DFT results

We ran r2SCAN+rVV10 on a surface N atom (bonded to 5 Ti, and to W of the adsorbate; level with the adsorbate-free surface's top heavy atom) beside the adsorbed product of the step WF6 → WF5* + F* on bare TiN(100) (coverage 0.86 per nm²) (remark: the program warned about the relaxation's electronic state; the product may have lower forms) and found that its min. N-Ti bond distance is 1.99 Å, its longest N–Ti bond length is 2.18 Å and its bond length between surface N and adsorbate W is 2.01 Å.